Simulation summary

Task: estimate the PBEsol on r2SCAN geometries result for a single Li atom inserted into an amorphous SiN:H network with 20 at.% H (q = +1, cell-to-cell mean) (remark: not checked against measurements; the glass is a bond-switching model).
Answer: barrier to migrate 10 Å from its lowest site 1.09 eV

Task: estimate the r2SCAN+rVV10 on r2SCAN geometries result for an extra Rb atom in amorphous SiO2 (charge +1, mean over cells) (remark: the same calculation in r2SCAN missed its lab check; a learned potential made the glass).
Answer: barrier to migrate 10 Å from its lowest site 1.05 eV

Q: What does DD-PBE0 on r2SCAN geometries give for an extra Li atom in porous OSG (SiCOH) with CH3:Si = 2:3 (q = +1, cell-to-cell mean) (remark: not checked against measurements; the glass is a bond-switching model)?
A: The barrier to migrate 10 Å from its lowest site is 0.68 eV.

Q: What does HSE06 on r2SCAN geometries give for a single Ir atom inserted into an amorphous SiN:H network with 20 at.% H (q = 0, cell-to-cell mean) (remark: not checked against measurements; the glass is a bond-switching model; may be too low, as a lower state was found)?
A: The barrier to migrate 10 Å from its lowest site is 3.56 eV.

Q: What does PBEsol on r2SCAN geometries give for one extra Sr atom in 7% F fluorosilicate glass (SiOF) (q = +2, cell-to-cell mean) (remark: not checked against measurements; the glass is a bond-switching model)?
A: The barrier to migrate 10 Å from its lowest site is 0.87 eV.

Task: estimate the DFT (r2SCAN) result for an interstitial Cu atom in amorphous hydrogenated silicon carbonitride, a-SiCN:H, containing 39 at.% H (q = 0, cell-to-cell mean) (remark: not checked against measurements; the glass is a bond-switching model).
Answer: barrier to migrate 10 Å from its lowest site 1.53 eV

Q: What does PBEsol on r2SCAN geometries give for an extra Cd atom in amorphous Al2O3 (charge +2, mean over cells) (remark: not checked against measurements; a learned potential made the glass; a lower path may be missing)?
A: The barrier to migrate 10 Å from its lowest site is 3.16 eV.

Q: What does DFT (r2SCAN) give for an Ni atom inserted into amorphous CaMgSi2O6 (q = 0, cell-to-cell mean) (remark: not checked against measurements; a learned potential made the glass)?
A: The barrier to migrate 10 Å from its lowest site is 2.04 eV.

Q: What does HSE06 on r2SCAN geometries give for an extra K atom in amorphous MgSiO3 (charge +1, mean over cells) (remark: not checked against measurements; a learned potential made the glass; a lower path may be missing)?
A: The barrier to migrate 10 Å from its lowest site is 2.82 eV.

Task: estimate the HSE06 on r2SCAN geometries result for an Al atom inserted into amorphous Na2Si2O5 (q = 0, cell-to-cell mean) (remark: not checked against measurements; a learned potential made the glass; charge or spin leaves the guest in some cells; a saddle is unconfirmed; a lower path may be missing).
Answer: barrier to migrate 10 Å from its lowest site 4.01 eV

Task: estimate the PBEsol on r2SCAN geometries result for an extra Sn atom in amorphous Al2O3 (charge +2, mean over cells) (remark: not checked against measurements; a learned potential made the glass; a lower path may be missing).
Answer: barrier to migrate 10 Å from its lowest site 4.27 eV

Task: estimate the r2SCAN+rVV10 on r2SCAN geometries result for a single added Na atom in borophosphosilicate glass of composition B:P:Si = 3:2:14 (q = +1, cell-to-cell mean) (remark: not checked against measurements; the glass is a bond-switching model).
Answer: barrier to migrate 10 Å from its lowest site 1.25 eV